Simulation summary

We ran PET-OMat-S (machine-learned potential) on ScIn3O6 in R3 (+1.5% biaxial strain in the (0001) plane) and found that its volume is 13.1 Å3/atom.